Calculated properties

Formula, Space group, Functional, Result
Tl4FrBr5, "Immm, #71", r²SCAN+rVV10 shifted to the HSE06 gap, onset of direct absorption at 1 per μm 3.37 eV; calculated onset above band gap 0.10 eV; onset of direct absorption at 10 per μm 3.98 eV; direct absorption at 589 nm 0.00 per μm; efficiency of an ideal solar cell 0.5 μm thick by direct absorption 1.8 %
Mn3HgCl8, "R-3m, #166", r²SCAN+U+rVV10, electron density of states mass 0.53 m_e; effective density of conduction states at 300 K 9.7e+18 per cm³; distance to the next conduction band of its spin 0.43 eV; hole mass 3.6 m_e; hole density of states mass 6.4 m_e; effective density of valence states at 300 K 4.1e+20 per cm³
PaMnF6, "R-3, #148", r²SCAN+U, net magnetic moment 0.75 μB per atom
CdSb2, Pna21, r²SCAN+rVV10, formation energy -0.02 eV per atom